Computed values

At the rev-vdW-DF2 level, the HI* + O* -> OH* + I* step on the Rh(111) slab (remark: this method missed its lab check; a lower minimum lies just before the saddle; the top lies below the separated reactants or products) shows an Ea relative to separately adsorbed reactants of -0.06 eV. According to r²SCAN+rVV10, wurtzite Al0.75Sc0.25N with Lu on 8.33% of the cation sites (stress-free, one quasi-random Al32Sc12Lu4N48 cell, uniform polarization reversal through the layered hexagonal structure) has an average relative displacement of anions and cations on polarization reversal of 1.058 Å and a path-averaged effective charge of an anion of -3.01 e.